Calculated properties

With r²SCANh, we obtain for In5O12Y3 in Ia-3d a computed band gap Eg of 3.34 eV. Calculations on dolomite (C2CaMgO6) with HSE06 yield a computed band gap Eg of 7.23 eV. Calculations on GeSnZr in Cmcm with r2SCAN yield a computed band gap Eg of 0.00 eV. With HSE06, we obtain for AgZn2InTe4 in I-42m a computed band gap Eg of 1.47 eV. Calculations on Au2O(SeO3)2 in Pba2 with HSE06 yield a computed band gap Eg of 3.00 eV. With G0W0 with spin-orbit coupling, we obtain for CaBi2O(BO3)2 in P63/m a computed band gap Eg of 4.03 eV. Calculations on MgO3Ra2 in Immm with HSE06 yield a computed band gap Eg of 2.41 eV. With HSE06, we obtain for O4PtV in I4_1md a computed band gap Eg of 2.09 eV. Calculations on Ga4In2O9 in C2/m with an optimally tuned hybrid with spin-orbit coupling yield a computed band gap Eg of 4.60 eV. With HSE06, we obtain for CaTiGeO5 in C2/c a computed band gap Eg of 4.48 eV. Calculations on BCu2GaSe4 in I-4 with HSE06 yield a computed band gap Eg of 2.12 eV. When Ge2Sb2Te5 (P-3m1) is measured, the optical gap is 0.5 eV (hexagonal). With rev-vdW-DF2, we obtain for hexagonal Ge2Sb2Te5 in P-3m1 (remark: without spin-orbit coupling) a computed band gap Eg of 0.00 eV. Calculations on GaLi4O6Sb in C2 with DD-RSH-CAM with spin-orbit coupling yield a computed band gap Eg of 7.45 eV. With HSE06, we obtain for La3O6Rh in R-3 a computed band gap Eg of 3.46 eV. Calculations on CsH2O2P in Pnma with r2SCAN yield a computed band gap Eg of 5.78 eV. As measured, MgO5Ti2 (Cmcm) has a band gap of 3.4 eV (pseudobrookite). With DD-RSH-CAM, we obtain for pseudobrookite MgO5Ti2 a computed band gap Eg of 5.93 eV. With r²SCAN+rVV10, we obtain for Li2S3Sn2 in C2/m a computed band gap Eg of 1.34 eV. Calculations on KO2Sc in R-3m with HSE06 yield a computed band gap Eg of 5.36 eV. With G0W0 with spin-orbit coupling, we obtain for GaLiSe4Zn2 in I-42m a computed band gap Eg of 3.08 eV. With r²SCAN+rVV10, we obtain for GeO3Zn ilmenite a computed band gap Eg of 3.22 eV. With HSE06, we obtain for AlBiCl4Se in I-4 a computed band gap Eg of 3.42 eV. Calculations on Te2O5 in P21 with r2SCAN yield a computed band gap Eg of 2.42 eV. Calculations on MgPdF6 in Fm-3m with DD-RSH-CAM with spin-orbit coupling yield a computed band gap Eg of 8.18 eV. With r²SCANh, we obtain for CoTi2O5 in Cmcm a computed band gap Eg of 2.51 eV. Calculations on AlAsSZn in Pmn2_1 with DD-RSH-CAM with spin-orbit coupling yield a computed band gap Eg of 2.82 eV. Calculations on AlSe in P6_3/mmc with r²SCAN+rVV10 yield a computed band gap Eg of 1.43 eV. With an optimally tuned hybrid, we obtain for C4CaMg3O12 in R-3 a computed band gap Eg of 9.27 eV. With r2SCAN, we obtain for Ho2Mn2C3 in C2/m (remark: 4f levels left out) a computed band gap Eg of 0.00 eV. In the lab, O4SnW (Pnna) shows a band gap of 1.7 eV (α, orthorhombic). Calculations on orthorhombic O4SnW with HSE06 yield a computed band gap Eg of 1.92 eV. With r2SCAN, we obtain for Ag4SbSe5 in I4/m a computed band gap Eg of 0.00 eV. Calculations on Mg2O8Pt3 in R-3m with r2SCAN yield a computed band gap Eg of 2.16 eV. In the lab, Ag2BaS4Sn (I222) shows a band gap of 1.88 eV (orthorhombic, single crystal). Calculations on Ag2BaS4Sn in I222 with DD-RSH-CAM with spin-orbit coupling yield a computed band gap Eg of 1.83 eV.